crystal & system & theory & lowest Hirshfeld spin population among the chlorine atoms & highest Hirshfeld spin population among the chlorine atoms \\
\hline
gaseous NbPhCl4⁺ & doublet, cation of: tetrachloro(phenyl)niobium & ωB97X-D3(BJ) & 0.00 & 0.18 \\